Calculated properties

formula; symmetry; case; theory; remark; result
CrTiHfN₃; No. 156; ε_biax = +1% in the (0001) plane; GGA-PBE; -; magnetic moment 0.31 μB/atom
Ge₂Bi₂Te₅; No. 8; ε_biax = -2.4% in the (001) plane; PET-OMat-S (machine-learned potential); -; volume 33.1 Å³/atom
TiV; No. 221; -; GGA-PBE; doubtful; "density 5.393 g/cm³; mean distance to the nearest neighbour 2.704 Å; lattice constant a 3.122 Å; shortest distance from V to another atom 2.704 Å"
YBa2NbO6; P4/mmm; -; GGA-PBEsol; -; lowest optical phonon at the zone centre (negative if imaginary) -287.4 cm⁻¹